formula  symmetry  case  theory  remark  result
gaseous TaF4(NCO)  -  -  PBE0-D3(BJ)  -  permanent electric dipole moment 0.85 D; HOMO level -10.05 eV; calculated HOMO–LUMO gap 7.23 eV; E_ZPVE 58.9 kJ/mol; S°(298 K) 406 J/(mol K); harmonic frequency of the strongest IR band 2385 1/cm
InGaZnO4  P2/m  (F_{i}–Mg_{Zn}) defect complex, Ga and Zn ordered in rows, charge 0, spin 1/2, about C1 symmetry, nucleus: Mg with 1 F at 1.88 Å and 5 O at 1.96 to 2.18 Å, part of the defect, 2.18 Å from the atom with the most spin  r2SCAN on HSE06 geometries  a lower, rearranged state exists  ²⁵Mg NQCC -10.8 MHz; net spin within the atom's Voronoi cell 0.002 electrons